(112̄0) rhombohedral GaAgSbCl surface (space group R3m, #160), 6.5-Å-thick slab by PBE+rVV10L → VBM depth below vacuum 5.31 eV